{"compound": "ZnB2GeN4", "space_group": "I-42m", "method": "PET-OMat-S (machine-learned potential)", "elastic modulus C44 [GPa]": 188.6, "ν (Hill average)": 0.232, "longitudinal wave velocity of the polycrystalline aggregate [km/s]": 9.320, "polycrystalline transverse sound velocity [km/s]": 5.505, "elastic Debye temperature θD [K]": 889.8}
{"compound": "Ag3Pt2", "space_group": "R-3m", "method": "SevenNet-l3i5 (machine-learned potential)", "elastic modulus C44 [GPa]": 21.31, "ν (Hill average)": 0.375, "longitudinal wave velocity of the polycrystalline aggregate [km/s]": 3.720, "polycrystalline transverse sound velocity [km/s]": 1.662, "elastic Debye temperature θD [K]": 217.8}
{"compound": "Sn4Sc8TeSe3", "space_group": "R-3m", "method": "PBEsol", "elastic modulus C44 [GPa]": 60.74, "ν (Hill average)": 0.348, "longitudinal wave velocity of the polycrystalline aggregate [km/s]": 4.354, "polycrystalline transverse sound velocity [km/s]": 2.102, "elastic Debye temperature θD [K]": 248.5}
{"compound": "In6NP4As", "space_group": "P3m1", "method": "GFN1-xTB (tight binding)", "elastic modulus C44 [GPa]": 14.31, "ν (Hill average)": 0.353, "calculated Vickers hardness (empirical relation) [GPa]": 3.126, "longitudinal wave velocity of the polycrystalline aggregate [km/s]": 4.293, "polycrystalline transverse sound velocity [km/s]": 2.047, "elastic Debye temperature θD [K]": 233.6}
{"compound": "NbZrLaO6", "space_group": "P-31c", "system": "lattice parameters set to LaTiNbO6 values", "method": "SevenNet-l3i5 (machine-learned potential)", "elastic modulus C44 [GPa]": 63.94, "ν (Hill average)": 0.365, "longitudinal wave velocity of the polycrystalline aggregate [km/s]": 6.547, "polycrystalline transverse sound velocity [km/s]": 3.017, "elastic Debye temperature θD [K]": 421.4}
{"compound": "Lu2GeSe", "space_group": "R-3m", "system": "lattice parameters set to Lu2SiSe values", "method": "PET-OMat-S (machine-learned potential)", "elastic modulus C44 [GPa]": 60.20, "ν (Hill average)": 0.246, "longitudinal wave velocity of the polycrystalline aggregate [km/s]": 3.794, "polycrystalline transverse sound velocity [km/s]": 2.203, "elastic Debye temperature θD [K]": 254.8}
{"compound": "TaAu3", "space_group": "P-6m2", "method": "PET-OMat-S (machine-learned potential)", "elastic modulus C44 [GPa]": 36.26, "ν (Hill average)": 0.406, "longitudinal wave velocity of the polycrystalline aggregate [km/s]": 3.254, "polycrystalline transverse sound velocity [km/s]": 1.298, "elastic Debye temperature θD [K]": 166.8}
{"compound": "CoIrV6", "space_group": "I4/mmm", "method": "MACE-MPA-0 (machine-learned potential)", "elastic modulus C44 [GPa]": 90.87, "ν (Hill average)": 0.357, "longitudinal wave velocity of the polycrystalline aggregate [km/s]": 6.169, "polycrystalline transverse sound velocity [km/s]": 2.909, "elastic Debye temperature θD [K]": 412.9}
{"compound": "In4BN2As3", "space_group": "R3m", "method": "PET-OMAD-S (machine-learned potential)", "elastic modulus C44 [GPa]": 20.76, "ν (Hill average)": 0.359, "longitudinal wave velocity of the polycrystalline aggregate [km/s]": 4.256, "polycrystalline transverse sound velocity [km/s]": 1.994, "elastic Debye temperature θD [K]": 247.1}
{"compound": "Mo5Mn4Ti", "space_group": "P4/mmm", "method": "PET-OMat-S (machine-learned potential)", "elastic modulus C44 [GPa]": 74.62, "ν (Hill average)": 0.352, "longitudinal wave velocity of the polycrystalline aggregate [km/s]": 5.511, "polycrystalline transverse sound velocity [km/s]": 2.631, "elastic Debye temperature θD [K]": 366.8}
{"compound": "CoTiZrSi2", "space_group": "I-4m2", "method": "SevenNet-l3i5 (machine-learned potential)", "elastic modulus C44 [GPa]": 55.98, "ν (Hill average)": 0.347, "longitudinal wave velocity of the polycrystalline aggregate [km/s]": 6.224, "polycrystalline transverse sound velocity [km/s]": 3.016, "elastic Debye temperature θD [K]": 406.4}
{"compound": "Mn2Ta2CSi2", "space_group": "I4/mmm", "method": "PET-OMat-S (machine-learned potential)", "elastic modulus C44 [GPa]": 77.73, "ν (Hill average)": 0.284, "longitudinal wave velocity of the polycrystalline aggregate [km/s]": 5.877, "polycrystalline transverse sound velocity [km/s]": 3.228, "elastic Debye temperature θD [K]": 458.4}
{"compound": "Fe6InGe", "space_group": "P4/mmm", "method": "MACE-MPA-0 (machine-learned potential)", "elastic modulus C44 [GPa]": 105.1, "ν (Hill average)": 0.344, "longitudinal wave velocity of the polycrystalline aggregate [km/s]": 5.257, "polycrystalline transverse sound velocity [km/s]": 2.561, "elastic Debye temperature θD [K]": 363.7}
{"compound": "K2NaBi", "space_group": "P63/mmc", "method": "PBEsol", "elastic modulus C44 [GPa]": 7.28, "ν (Hill average)": 0.233, "longitudinal wave velocity of the polycrystalline aggregate [km/s]": 2.767, "polycrystalline transverse sound velocity [km/s]": 1.633, "elastic Debye temperature θD [K]": 159.1}
{"compound": "V4Co5Sb5", "space_group": "I-4", "method": "PET-OMat-S (machine-learned potential)", "elastic modulus C44 [GPa]": 57.53, "ν (Hill average)": 0.281, "longitudinal wave velocity of the polycrystalline aggregate [km/s]": 5.182, "polycrystalline transverse sound velocity [km/s]": 2.859, "elastic Debye temperature θD [K]": 368.5}
{"compound": "PdPt4MgSb", "space_group": "P4/mmm", "method": "MACE-MPA-0 (machine-learned potential)", "elastic modulus C44 [GPa]": 64.88, "ν (Hill average)": 0.340, "longitudinal wave velocity of the polycrystalline aggregate [km/s]": 4.064, "polycrystalline transverse sound velocity [km/s]": 2.003, "elastic Debye temperature θD [K]": 259.2}
{"compound": "NiYKCl6", "space_group": "P312", "method": "PET-OMat-S (machine-learned potential)", "elastic modulus C44 [GPa]": 6.39, "ν (Hill average)": 0.303, "longitudinal wave velocity of the polycrystalline aggregate [km/s]": 3.315, "polycrystalline transverse sound velocity [km/s]": 1.762, "elastic Debye temperature θD [K]": 190.1}
{"compound": "InPdCaGe", "space_group": "R3m", "method": "PET-MAD-S 1.6 (machine-learned potential)", "elastic modulus C44 [GPa]": 18.80, "ν (Hill average)": 0.364, "longitudinal wave velocity of the polycrystalline aggregate [km/s]": 3.645, "polycrystalline transverse sound velocity [km/s]": 1.686, "elastic Debye temperature θD [K]": 199.2}
{"compound": "AlZnNi4Ti2", "space_group": "P-3m1", "system": "lattice parameters set to Hf2Ni4ZnAl values", "method": "SevenNet-0 (machine-learned potential)", "elastic modulus C44 [GPa]": 26.07, "ν (Hill average)": 0.367, "longitudinal wave velocity of the polycrystalline aggregate [km/s]": 4.998, "polycrystalline transverse sound velocity [km/s]": 2.293, "elastic Debye temperature θD [K]": 315.9}
{"compound": "B2 PdAl", "space_group": "Pm-3m", "method": "LDA", "elastic modulus C44 [GPa]": 92.31, "ν (Hill average)": 0.359, "longitudinal wave velocity of the polycrystalline aggregate [km/s]": 5.672, "polycrystalline transverse sound velocity [km/s]": 2.662, "elastic Debye temperature θD [K]": 371.8}
{"compound": "AlCu6Zr", "space_group": "P4/mmm", "method": "MACE-MPA-0 (machine-learned potential)", "elastic modulus C44 [GPa]": 70.84, "ν (Hill average)": 0.383, "longitudinal wave velocity of the polycrystalline aggregate [km/s]": 4.804, "polycrystalline transverse sound velocity [km/s]": 2.089, "elastic Debye temperature θD [K]": 293.1}
{"compound": "In4NPSb2", "space_group": "R3m", "method": "PET-MAD-S 1.6 (machine-learned potential)", "elastic modulus C44 [GPa]": 19.07, "ν (Hill average)": 0.349, "calculated Vickers hardness (empirical relation) [GPa]": 2.765, "longitudinal wave velocity of the polycrystalline aggregate [km/s]": 3.727, "polycrystalline transverse sound velocity [km/s]": 1.793, "elastic Debye temperature θD [K]": 199.4}
{"compound": "Al2FeTa6", "space_group": "P-62m", "method": "MACE-MPA-0 (machine-learned potential)", "elastic modulus C44 [GPa]": 78.07, "ν (Hill average)": 0.341, "longitudinal wave velocity of the polycrystalline aggregate [km/s]": 4.462, "polycrystalline transverse sound velocity [km/s]": 2.191, "elastic Debye temperature θD [K]": 287.4}
{"compound": "TlHBr2", "space_group": "I4/mcm", "method": "PET-OMat-S (machine-learned potential)", "elastic modulus C44 [GPa]": 4.75, "ν (Hill average)": 0.311, "longitudinal wave velocity of the polycrystalline aggregate [km/s]": 2.042, "polycrystalline transverse sound velocity [km/s]": 1.070, "elastic Debye temperature θD [K]": 115.0}